Calculated properties

[DFT-PBEsol] orthorhombic ZrTaSi [Pnma]: magnetic moment per atom = 0.00 μ_B/atom
[DFT-r2SCAN] cubic Mg4Ag3Al [Im-3m]: magnetic moment per atom = 0.00 μ_B/atom
[optB86b-vdW] orthorhombic ScOBr [Pmmn]: magnetic moment per atom = 0.00 μ_B/atom
[DFT-r2SCAN] monoclinic MnAl2Si [P2_1/c]: magnetic moment per atom = 0.00 μ_B/atom
[DFT-HSE06] cubic Cd3ZnS4 [P-43m]: magnetic moment per atom = 0.00 μ_B/atom
[DFT-r2SCAN] monoclinic TlHfF5 [P2_1/c]: magnetic moment per atom = 0.00 μ_B/atom
[DFT-r2SCAN] tetragonal ZrCd [P4/mmm] (remark: the magnetic order is undecided): magnetic moment per atom = 0.00 μ_B/atom
[DFT-HSE06] Ba2LuNbO6 [Fm-3m]: magnetic moment per atom = 0.00 μ_B/atom
[DFT-HSE06] monoclinic Sc2SiO5 [C2/c]: magnetic moment per atom = 0.00 μ_B/atom
[r2SCAN+rVV10] UIrSi [Pnma]: magnetic moment per atom = 0.00 μ_B/atom
[DFT-r2SCAN] monoclinic Sr2BeO3 [C2/c]: magnetic moment per atom = 0.00 μ_B/atom
[DFT-r2SCAN] CoPd15Se32 [P-1]: magnetic moment per atom = 0.06 μ_B/atom